* ZnRb2H4(001) surface in Pnma, Rb-terminated, with 2 H beneath: r²SCAN outward displacement of the outermost Rb atoms relative to the slab centre -0.06 Å
* AlGaSb2(001) surface in I-42d, terminated by half a plane of Sb, with GaAl beneath: r2SCAN+rVV10 outward displacement of the outermost Sb atoms relative to the slab centre 0.10 Å
* åkermanite-type CoBa2Ge2O7(101) surface, terminated by O (out of GeO), with Ba, 2 O, Ge (out of GeO) and CoO beneath: r2SCAN+U outward displacement of the outermost O atoms relative to the slab centre -0.14 Å
* RbCuO in I4/mmm, (001) surface, ending in RbCuO over RbCuO: r²SCAN outward displacement of the outermost O atoms relative to the slab centre -0.09 Å, outward displacement of the outermost Rb atoms relative to the slab centre -0.02 Å, outward displacement of the outermost Cu atoms relative to the slab centre -0.06 Å
* TcSbO2F8(010) surface in P21/c, terminated by half a plane of O2F2, with Tc, 2 F, F, 2 F, SbOF2, SbOF2, 2 F, F, 2 F, Tc, O2F2 and Tc beneath: r2SCAN+rVV10 outward displacement of the outermost F atoms relative to the slab centre 0.02 Å, outward displacement of the outermost O atoms relative to the slab centre -0.31 Å
* MnCs4As2S8(001) surface in P-1, Cs-terminated, with MnS beneath: r2SCAN+rVV10 outward displacement of the outermost Cs atoms relative to the slab centre -0.13 Å
* tellurite (TeO2), (001) face, Te-terminated, with 2 O beneath: r2SCAN+rVV10 outward displacement of the outermost Te atoms relative to the slab centre -0.05 Å
* C2H3KS3(101) surface in P21/c, H-terminated, with H (out of CH), CH (out of KCHS), S, S, KS (out of KCHS), C (out of CH) and H beneath: r2SCAN+rVV10 outward displacement of the outermost H atoms relative to the slab centre -0.07 Å
* IrPdSr3O6(010) surface in C2/c, Sr2O2-terminated, with Sr beneath: r²SCAN outward displacement of the outermost Sr atoms relative to the slab centre -0.16 Å, outward displacement of the outermost O atoms relative to the slab centre -0.01 Å
* Sb4Se3S3(010) surface in Pmc21, S-terminated, with Sb, Se, Se and Sb beneath: r2SCAN+rVV10 outward displacement of the outermost S atoms relative to the slab centre 0.14 Å
* Pd10Mg5Si16(100) surface in F-43m, Pd-terminated, with 4 Si beneath: r²SCAN outward displacement of the outermost Pd atoms relative to the slab centre -0.35 Å
* Cu2Mg2Sr3As4(01-11) surface in P-3m1, terminated by Sr (out of SrAs), with Cu, As (out of SrAs) and As beneath: r²SCAN outward displacement of the outermost Sr atoms relative to the slab centre -0.28 Å